Computed values

NiCoFeMn (No. 25), +0.8% uniaxial deformation along [100] by PBEsol -> average volume per atom 10.6 Å^3/atom
Ni<sub>6</sub>GeSi (No. 123), (001) in-plane biaxial strain of -1% by PBEsol -> average volume per atom 10.6 Å^3/atom
Be<sub>3</sub>AlPBi<sub>2</sub> (No. 187), under 2 GPa by PBE -> average volume per atom 19.5 Å^3/atom
LiLaOS (No. 129) by PBE -> average volume per atom 17.7 Å^3/atom